Computed values

With r2SCAN, we obtain for La$_2$MnRh$_3$Sb$_4$ [C222] a lattice constant a of 6.447 Å, a lattice constant b of 6.458 Å and a lattice constant c of 10.68 Å.
Calculations on Y$_2$Pd$_6$B [R$\bar{3}$m] with r2SCAN yield a lattice constant a of 6.008 Å, a lattice constant c of 13.98 Å, a density of 9.431 g/cm³, a mean distance to the nearest neighbour of 2.312 Å and a shortest distance between two atoms of 2.143 Å.
With r2SCAN+D3(BJ), we obtain for a Br-for-Se substitution (Br$_{\mathrm{Se}}$) in SbSeCl [P6$_3$mc] (substitution level 1/18) a lattice constant a of 4.034 Å, a lattice constant c of 12.15 Å, a mean distance from the doped site to its 3 nearest neighbours of 3.030 Å and a change in volume per atom of 1.717 %.
With HSE06, we obtain for a sheet of Sr$_2$CaI$_6$ a lattice constant a of 4.720 Å, a lattice constant b of 24.60 Å and a height between the outermost atoms of 3.601 Å.